Calculated properties

optB88-vdW predicts that La2P (I41/amd) (remark: doubtful: it includes the strain energy of another functional's geometry) has a ΔHf of -0.97 eV/atom. r2SCAN predicts that ilmenite-type lithium niobate (R-3) (+1% biaxial strain in the (0001) plane, other dimensions held) has a mean distance to the closest neighbouring atom of 1.946 Å, a distance from lithium to the closest atom in its first coordination shell of 2.173 Å and a maximum first-shell bond length around lithium of 2.266 Å. PBEsol gives Sc2SbSe (R-3m) an elastic-constant Debye temperature TD of 341.2 K. HISS+SOC predicts that ordered BeHg0.5Zn0.5Te2 (P3m1) has a calculated Eg (direct) of 1.614 eV, a directional harmonic mean hole mass ⟨1/mh*⟩⁻¹ of 0.254 m₀, a Voigt–Reuss–Hill shear modulus of 28.42 GPa, an aggregate Young's modulus Y (VRH) of 72.42 GPa, a c11 of 87.53 GPa and a c12 of 33.35 GPa. r2SCAN gives Mg2CdO3 (P-3m1) (at 2 GPa) a ΔV/V0 of -1.209 %. LDA predicts that the Ag-Al compound AgAl7 (Fm-3m) has a near-Fermi-level density of states (DOS, window half-width ≈ 0.2 eV) of 0.298 states/eV per atom. PBEsol predicts that ordered Sc0.5In0.5N (R3m) (-0.75% uniaxial strain along [0001]) has an E_strained − E_unstrained of 0.517 meV/atom and a tension-positive uniaxial stress of -1.341 GPa. SOGGA gives the Nb-V-Mn compound Nb2VMn3 (P4/mmm) (+3% biaxial strain in the (110) plane) a near-Fermi-level density of states (DOS, window half-width ≈ 0.2 eV) of 0.420 states/eV per atom, an E_strained − E_unstrained of 25.28 meV/atom and a ⟨σ∥⟩ (tension positive) of 9.754 GPa.